Calculated properties

- Sr adatom on a free-standing 1H-MoTe2 monolayer with a V_Te2 column vacancy (top and bottom Te of the same column missing), at the energy maximum along the penetration reaction coordinate: r2SCAN+rVV10 E_def of the sheet 1.98 eV
- one Hf atom on a free-standing h-BN sheet, one layer thick, with a 21.8° grain boundary built from 5-7 dislocation cores with N-N bonds, at the energy maximum along the penetration reaction coordinate: r2SCAN+rVV10 (remark: the highest hop lies on one face, not in the crossing) E_def of the sheet 1.12 eV
- one Zn atom on free-standing monolayer 1H-WSe2 with O in place of one Se of the upper face, at the transition state for passing through: r2SCAN+rVV10 E_def of the sheet 5.37 eV
- Y single atom + V_S(top) + V_S(bottom), nearest pair, in free-standing 1T-PtS2 monolayer, at the energy maximum along the penetration reaction coordinate: r2SCAN+rVV10 E_def of the sheet 4.25 eV